First-principles data

Crystal & Space group & Case & Method & Result \\
\hline
monoclinic BaBiO3 & C2/m & neutral Bi vacancy (VBi), lattice site 2a (0 0 0), μ_Bi at the Bi-rich limit & r2SCAN & unrelaxed E_form 5.86 eV \\
Na2TeO3(001) slab & P21/c & outermost layer O (out of NaO2), subsurface Te (out of TeO), O (out of TeO), NaO (out of NaO2), Na, Na, NaO2, TeO, TeO, NaO2 and Na, from the bulk band edges & r2SCAN & conduction band minimum below the vacuum level 2.0 eV \\